Computed values

compound & case & method & remark & result \\
\hline
a-In–Ga–Zn–O with cation ratio In:Ga:Zn = 2:3:1 & In atom (with a share of the trapped electrons; neighbours O at 2.11, 2.14, 2.16 and 2.24 Å; nearest metal In at 2.75 Å; 4.32 Å from the defect) at interstitial H (charge -1; as a hydroxyl; nearest metals Ga at 2.5 Å, In at 2.7 Å, Ga at 2.9 Å, In at 2.9 Å and Ga at 3.1 Å) & HSE06 on r²SCAN geometries & such values missed their lab check, which had only other elements; a learned potential made the glass; metals trap two of the electrons, and in HSE06 such forms are almost never as stable as charge +1 & QCC C_Q for In-115 -136 MHz; asymmetry η$_Q$ of the quadrupole coupling tensor 0.80 \\
a-In–Ga–Zn–O with cation ratio In:Ga:Zn = 3:1:1 & In atom (bonded to 6 O at 2.07 to 2.40 Å), pristine, quenched model 8 & LAK on r²SCAN geometries & such values missed their lab check, which had only other elements; a learned potential made the glass & QCC C_Q for In-115 129 MHz \\
a-In–Ga–Zn–O with cation ratio In:Ga:Zn = 4:2:3 & In atom (bonded to 5 O; 3.38 Å from the defect) at an O vacancy with one H 2.2 Å away (charge -1; as H on metal; the missing O was bonded to 1 In, 1 Ga and 2 Zn; the metals nearest to the vacant site are Zn at 1.4 Å, Ga at 1.5 Å, Zn at 2.0 Å, In at 2.4 Å and Zn at 3.4 Å) & r²SCAN & such values missed their lab check, which had only other elements; a learned potential made the glass; it may ionize in a larger cell; metals trap two of the electrons, and in HSE06 such forms are almost never as stable as charge +1; the sign means little, as η is near 1 & QCC C_Q for In-115 155 MHz; asymmetry η$_Q$ of the quadrupole coupling tensor 0.94 \\
non-crystalline In-Zn oxide of metal composition In:Zn = 1:5 & In atom (bonded to 5 O at 2.02 to 2.25 Å), pristine, quenched model 3 & LAK on r²SCAN geometries & such values missed their lab check, which had only other elements; a learned potential made the glass & QCC C_Q for In-115 -180 MHz \\